First-principles data

PET-MAD-S 1.6 (machine-learned potential) predicts that the (10-10) surface of B4 magnesium selenide (7.3 Å film) has a surface energy σ of 0.48 J/m2.
PET-OMAD-S (machine-learned potential) gives the (010) surface of shcherbinaite (divanadium pentoxide) (17.3 Å film) a surface energy σ of 0.68 J/m2.